Computed values

Ru$_2$IrSi$_3$ (#123), (1 1 0)-oriented surface, 10.4 Å film / PET-OMAD-S (machine-learned potential) / surface energy γ 1.22 J/m²
Ca$_3$Pd$_2$Au$_7$ (#12), (1 0 0)-oriented surface, 13.5 Å film / PET-MAD-S 1.6 (machine-learned potential) / surface energy γ 0.97 J/m²
Sc$_3$Ru$_2$Co (#65), (0 1 0)-oriented surface, 13.3 Å film / DFT (PBEsol) / surface energy γ 2.15 J/m²
Ni$_2$SeTe$_2$ (#2), (0 0 1)-oriented surface, 5.0 Å film / HSE06 hybrid DFT (remark: doubtful: it includes the strain energy of another functional's geometry) / surface energy γ 0.22 J/m²
In$_2$Al$_3$P$_3$Sb$_2$ (#160), (11$\bar{2}$0)-oriented surface, 4.2 Å film / r2SCAN meta-GGA / surface energy γ 0.47 J/m²
Ti6CBi2 (I4/mmm), (101) surface, 4.8 Å film / SOGGA (remark: doubtful: it includes the strain energy of another functional's geometry) / surface energy γ 1.41 J/m²
BeZnTe2 (Pmc21), (010) surface, 14.3 Å film / DFT (PBEsol) / surface energy γ 0.36 J/m²
Rh$_2$Pt (#139), (1 0 0)-oriented surface, 6.8 Å film / mBEEF (remark: doubtful: it includes the strain energy of another functional's geometry) / surface energy γ 2.25 J/m²